crystal, case, method, remark, result
low-density a-InGaZnO4 (ρ = 4.75 g/cm³), O vacancy (charge +2), r2SCAN, not checked against measurements; a learned potential made the glass; with the core hole its sign may differ; some sites aren't minima in HSE06; some sites include a lasting rearrangement of the glass, "1σ of ΔEB(O 1s, initial state) over 36 sites, each averaged over O within 4 Å of the defect, referenced to those atoms without the defect 0.17 eV"
amorphous oxide with a metal composition of In:Ga:Zn = 4:1:1, interstitial H (charge -1), r2SCAN, not checked against measurements; a learned potential made the glass; with the core hole its sign may differ; some sites aren't minima in HSE06; some sites include a lasting rearrangement of the glass; most sites probably have a lower form, "1σ of ΔEB(O 1s, initial state) over 28 sites, each averaged over O within 4 Å of the defect, referenced to those atoms without the defect 0.12 eV"